DFT results

α-SiO2 (quartz) (10-10) with 7.6 vicinal Si–OH per nm², etch step (*O)Si(OH)3 + H2O(g) + H2O(g) → *OH + H2O(g) + Si(OH)4(g) (H2O breaking the last Si-O back bond, with a second H2O as the proton's relay; once the site has reacted with 2 H2O), cell area 1.31 nm²
functional: HSE06-D3(BJ)//r²SCAN+rVV10 with a ωB97M-V cluster correction
remark: r2SCAN+rVV10 missed its lab check on barriers; a higher saddle may lie on the way; other bonds change too
activation barrier (from the adsorbed state): 1.63 eV
transition-state energy (relative to the separated reactants): 0.34 eV
reverse barrier (from the adsorbed products): 1.10 eV